Simulation summary

At the r2SCAN+U+rVV10 level, TlVCl₃ [P6₃/mmc, no. 194] shows a max. atomic-sphere spin moment ms of 2.42 μ_B and an energy of the most stable non-altermagnetic spin configuration with respect to the most stable altermagnetic one of -0.7 meV per magnetic atom.
At the r2SCAN level, WMo₂Fe [Cmm2, no. 35] shows a max. atomic-sphere spin moment ms of 2.70 μ_B.
According to r2SCAN, Ag3InF8 [P1] has a max. atomic-sphere spin moment ms of 0.56 μ_B.
At the r2SCAN level, AgNiSe₂ [R-3m, no. 166] shows a max. atomic-sphere spin moment ms of 0.81 μ_B.